First-principles data

rVV10 predicts that a nanosheet of triclinic BiTeSe4 (P-1) (layer count 1) has a density of electronic states g(E) within roughly 0.2 eV on either side of the Fermi level of 0.633 states/eV per atom.